DFT results

When S$_3$Se$_3$Sn$_2$W (space group P3m1, No. 156) is calculated with rev-vdW-DF2, the volume is 22.8 Å³/atom.